First-principles data

InGaBi₂ in P-4m2 by MACE-MPA-0 (machine-learned potential) => volume per atom 30 Å³/atom
NbBiCl in P3m1, sheet, number of layers: 3 by rev-vdW-DF2 (remark: doubtful: the differences between the cells may be largely numerical noise or rounding) => N(E) within ~0.2 eV of EF 0.567 states/eV per atom
herzenbergite (SnS), (010) slab, t_film = 6.0 Å by DFT-LDA (remark: doubtful) => ionisation energy 5.2 eV [experiment: SnS (Pnma): ionisation energy 4.71 eV (single crystal, 300 K, XPS)]
Cs2K2Ag2SbBi in Pm by DFT (PBE) => density ρ 4.523 g cm⁻³, mean NN distance 3.270 Å, a-axis lattice constant 7.060 Å, lattice parameter b 6.794 Å, cell parameter along the c axis 7.090 Å, conventional unit cell angle β 106.0 degrees
In₂Sc₅N₇ in C2/m by PET-MAD-S 1.6+D3(BJ) (machine-learned potential) => Hill-averaged shear modulus GH 136.7 GPa, VRH-averaged elastic modulus E 333.5 GPa, highest Γ-point phonon frequency of the simulation cell 651.2 cm⁻¹, νH 0.220, aggregate compressional wave velocity VP 8.185 km s⁻¹, vt (polycrystal) 4.903 km s⁻¹
Hf₄CN₃ (11-20) surface in R-3m, t_film = 6.4 Å by revPBE => N(E) within ~0.2 eV of EF 0.427 states/eV per atom
Cs₄BaBr₆ in R-3c by DFT (PBE) => mean high-frequency relative permittivity 2.644, direction-averaged n(0) 1.626, birefringence Δn (ne − no) 0.013
Sn2SSe3 in Pm by r²SCAN+rVV10 (remark: doubtful: it includes the strain energy of another functional's geometry) => heat of formation -0.5 eV/atom
Ca₂CuO₂Cl₂ (100) surface in I4/mmm, t_film = 3.8 Å by DFT-LDA => N(E) within ~0.2 eV of EF 0.200 states/eV per atom
Ba₂HfZrO₆ in P4/mmm by PBE0@PBE => calculated VBM–CBM gap 5.9 eV
Sc₅InN₆ (100) surface in C2/m, t_film = 6.8 Å by DFT-LDA => electron affinity 3.1 eV
Cu2WS2Se2 in P2, sheet, 1 layer by PET-OMat-S+D3(BJ) (machine-learned potential) => heat of formation -0.2 eV/atom
CsRbAgSbCl6 in F-43m, As substituting for Sb, 1 in 4 by DFT (r2SCAN) (remark: doubtful: the cell's symmetry or starting geometry may have kept it from a lower structure) => average distance from the dopant site to its 6 nearest neighbors 2.515 Å
Sn in Fm-3m, Vac_Sn[0], relative to the pure elements, supercell of 27 atoms by DFT (PBE) (remark: doubtful) => defect formation energy 0.2 eV [experiment: Sn (I41/amd): vacancy formation energy 0.51 eV (single-vacancy assignment uncertain)]
Cd₂PbHg₃S₃Se₃ in P31m by PET-OMat-S (machine-learned potential) => compression modulus 43 GPa
ScAlN2 in Cm, (010) surface, 15.2 Å film by DFT (PBEsol) => electron affinity 1.6 eV